DFT results

GGA-PBE gives PdNi3Si4 [#6] a unit-cell parameter a of 5.308 Å, a cell length b of 3.372 Å, a lattice parameter c of 5.794 Å, a crystal density of 6.323 g/cm3, an average nearest-neighbor distance of 2.322 Å and an angle between the a and c axes of the conventional cell of 90.29 deg.

r2SCAN+D3(BJ) gives ordered Zr0.5Ti0.5Se2 [#10] a unit-cell parameter a of 6.083 Å, a cell length b of 3.670 Å, a lattice parameter c of 6.361 Å, a crystal density of 5.320 g/cm3, an average nearest-neighbor distance of 2.590 Å and an angle between the a and c axes of the conventional cell of 90.05 deg.

r²SCAN predicts that a two-dimensional crystal of InGaSSe has a unit-cell parameter a of 3.802 Å, an average nearest-neighbor distance of 2.502 Å, a vertical distance between the top and bottom atoms of 4.995 Å, a smallest first-neighbour distance of gallium of 2.406 Å and a distance from Ga to its farthest first-shell neighbor of 2.622 Å.

PBE+U gives Eu3Pd8CuAs6 [#12] a unit-cell parameter a of 16.87 Å, a cell length b of 4.137 Å, a lattice parameter c of 10.17 Å and an angle between the a and c axes of the conventional cell of 107.4 deg.